{"compound": "p(2×2) asymmetric-dimer model of clean Si(100)", "system": "one impact of a neutral 50 eV Xe atom, incident along the normal, aimed at a point 0.1 Å from the highest Si atom, on a line that passes 0.10 Å from Si at the top and 1.82 Å from Si 1.4 Å below the top, slab at 0 K, depths below the host's highest atom, negative above it", "method": "r²SCAN molecular dynamics", "remark": "the slab is thin for this impact; one trajectory, not a mean", "instantaneous penetration depth of the projectile at 1.3 fs [Å]": -4.14, "instantaneous penetration depth of the projectile at 8.9 fs [Å]": -3.49, "instantaneous penetration depth of the projectile at 16.5 fs [Å]": -2.84, "instantaneous penetration depth of the projectile at 24.2 fs [Å]": -2.19, "instantaneous penetration depth of the projectile at 32.2 fs [Å]": -1.55, "instantaneous penetration depth of the projectile at 34 fs [Å]": -1.42}
{"compound": "α-quartz SiO₂(0001), bare and closed by Si–O–Si bridges", "system": "one impact of a neutral 25 eV H atom, incident along the normal, aimed at a point 0.1 Å from the highest Si atom, on a line that passes 1.57 Å from O at the top and 1.51 Å from O 0.1 Å below the top, slab at 0 K, depths below the host's highest atom, negative above it", "method": "r²SCAN molecular dynamics", "remark": "the pseudopotentials make the closest collision's repulsion too low; one trajectory, not a mean", "instantaneous penetration depth of the projectile at 5.8 fs [Å]": -0.77, "instantaneous penetration depth of the projectile at 6.8 fs [Å]": -1.36, "instantaneous penetration depth of the projectile at 7.7 fs [Å]": -1.95, "instantaneous penetration depth of the projectile at 8.7 fs [Å]": -2.54}
{"compound": "single layer of WSe₂", "system": "one impact of a neutral 15 eV Ar atom, incident along the normal, aimed at a point 0.1 Å from the highest W atom, on a line that passes 1.84 Å from Se at the top and 1.87 Å from Se at the top, slab at 0 K, depths below the host's highest atom, negative above it", "method": "r²SCAN molecular dynamics", "remark": "one trajectory, not a mean", "instantaneous penetration depth of the projectile at 65 fs [Å]": -1.23, "instantaneous penetration depth of the projectile at 79.5 fs [Å]": -1.89, "instantaneous penetration depth of the projectile at 92.7 fs [Å]": -2.54, "instantaneous penetration depth of the projectile at 105.7 fs [Å]": -3.19}
{"compound": "adsorbate-free TiN(100)", "system": "one impact of a neutral 15 eV Ar atom, incident along the normal, aimed at a point 0.1 Å from the highest Ti atom, on a line that passes 0.10 Å from Ti 0.2 Å below the top and 0.10 Å from N 2.2 Å below the top, slab at 0 K, depths below the host's highest atom, negative above it", "method": "r²SCAN molecular dynamics", "remark": "one trajectory, not a mean", "instantaneous penetration depth of the projectile at 1.3 fs [Å]": -4.09, "instantaneous penetration depth of the projectile at 8.9 fs [Å]": -3.44, "instantaneous penetration depth of the projectile at 16.6 fs [Å]": -2.79, "instantaneous penetration depth of the projectile at 24.2 fs [Å]": -2.14, "instantaneous penetration depth of the projectile at 32.7 fs [Å]": -1.51, "instantaneous penetration depth of the projectile at 36.7 fs [Å]": -1.33}